Calculated properties

When TiAu (P4/mmm, no. 123) is calculated with r2SCAN, the density of states at the Fermi energy including spin-orbit interaction is 0.75 per eV per atom. When Ti2PtZn (I4/mmm, no. 139) is calculated with r2SCAN, the density of states at the Fermi energy including spin-orbit interaction is 0.69 per eV per atom and the cohesion energy calculated with SO coupling is 4.59 eV atom⁻¹. We ran r2SCAN on hexagonal close-packed Ir and found that its density of states at the Fermi energy including spin-orbit interaction is 1.12 per eV per atom and its cohesion energy calculated with SO coupling is 6.30 eV atom⁻¹. In experiments on Ir (Fm-3m), the cohesive energy is 6.94 eV per atom (0 K). When LaTiSb2 (P4/nmm, no. 129) is calculated with r2SCAN+rVV10, the density of states at the Fermi energy including spin-orbit interaction is 0.30 per eV per atom. When Ba2AcNpN4 (P2/m, no. 10) is calculated with r2SCAN, the density of states at the Fermi energy including spin-orbit interaction is 0.24 per eV per atom. We ran r2SCAN on BaAu2Al3 (Cmcm, no. 63) and found that its density of states at the Fermi energy including spin-orbit interaction is 0.22 per eV per atom. We ran r2SCAN+rVV10 on Sb4As3Se (Pm, no. 6) and found that its density of states at the Fermi energy including spin-orbit interaction is 0.35 per eV per atom. When MoPt3Zn2 (P4/mmm, no. 123) is calculated with r2SCAN, the density of states at the Fermi energy including spin-orbit interaction is 0.44 per eV per atom. When Ni2RhPtSi2 (P4mm, no. 99) is calculated with r2SCAN, the density of states at the Fermi energy including spin-orbit interaction is 0.36 per eV per atom and the cohesion energy calculated with SO coupling is 5.49 eV atom⁻¹. When Ba2Zn3Sn4Ge (P-4m2, no. 115) is calculated with r2SCAN, the density of states at the Fermi energy including spin-orbit interaction is 0.26 per eV per atom. We ran r2SCAN on Ba2Pt6ZnP (R-3m, no. 166) and found that its density of states at the Fermi energy including spin-orbit interaction is 0.48 per eV per atom. We ran r2SCAN+rVV10 on BaAu2Bi2 (P4/nmm, no. 129) and found that its density of states at the Fermi energy including spin-orbit interaction is 0.32 per eV per atom. We ran r2SCAN on SrCu3Au2 (P6/mmm, no. 191) and found that its density of states at the Fermi energy including spin-orbit interaction is 0.40 per eV per atom. When PdAu2 (C2/m, no. 12) is calculated with r2SCAN, the density of states at the Fermi energy including spin-orbit interaction is 0.33 per eV per atom. When RuIr5Ga4 (P4/mmm, no. 123) is calculated with r2SCAN, the density of states at the Fermi energy including spin-orbit interaction is 0.47 per eV per atom. When Au4GaSn (C2/m, no. 12) is calculated with r2SCAN, the density of states at the Fermi energy including spin-orbit interaction is 0.39 per eV per atom. We ran r2SCAN on Hf3Ti2Sb3 (P63/mcm, no. 193) and found that its density of states at the Fermi energy including spin-orbit interaction is 0.79 per eV per atom. When Hf4Cu2AsP (Pm, no. 6) is calculated with r2SCAN, the density of states at the Fermi energy including spin-orbit interaction is 0.52 per eV per atom. We ran r2SCAN on Ni2Pd6Au3 (P-1, no. 2) and found that its density of states at the Fermi energy including spin-orbit interaction is 0.60 per eV per atom. When Ca2MgSn2 (P4/mbm, no. 127) is calculated with r2SCAN, the density of states at the Fermi energy including spin-orbit interaction is 0.33 per eV per atom. When NbV2W (Fm-3m, no. 225) is calculated with r2SCAN, the density of states at the Fermi energy including spin-orbit interaction is 1.29 per eV per atom and the cohesion energy calculated with SO coupling is 5.81 eV atom⁻¹. When MgAu6Ga (P4/mmm) is calculated with r2SCAN, the density of states at the Fermi energy including spin-orbit interaction is 0.36 per eV per atom. When Ca2AuGa4Al3 (P-4m2, no. 115) is calculated with r2SCAN, the density of states at the Fermi energy including spin-orbit interaction is 0.22 per eV per atom. We ran r2SCAN+rVV10 on Sn4AsTe7 (P-3m1, no. 164) and found that its density of states at the Fermi energy including spin-orbit interaction is 0.38 per eV per atom. We ran r2SCAN on LiCeNp2Se4 (P2/m) and found that its density of states at the Fermi energy including spin-orbit interaction is 0.48 per eV per atom. When IrCuZnGa (I-4m2, no. 119) is calculated with r2SCAN, the density of states at the Fermi energy including spin-orbit interaction is 0.30 per eV per atom. We ran r2SCAN on Mg8Sn2Bi (C2/m) and found that its density of states at the Fermi energy including spin-orbit interaction is 0.29 per eV per atom. When Hf3V8Sn (P3m1, no. 156) is calculated with r2SCAN, the density of states at the Fermi energy including spin-orbit interaction is 1.04 per eV per atom. We ran r2SCAN on MgZrIrPd (F-43m, no. 216) and found that its density of states at the Fermi energy including spin-orbit interaction is 0.54 per eV per atom. We ran r2SCAN on HfZrNi2Cu2In2 (P-4m2) and found that its density of states at the Fermi energy including spin-orbit interaction is 0.38 per eV per atom. We ran r2SCAN on Hf3NiCu2 (Cmmm, no. 65) and found that its density of states at the Fermi energy including spin-orbit interaction is 1.03 per eV per atom and its cohesion energy calculated with SO coupling is 5.26 eV atom⁻¹. When Mg3Pt4Sn (I4/mmm) is calculated with r2SCAN, the density of states at the Fermi energy including spin-orbit interaction is 0.25 per eV per atom.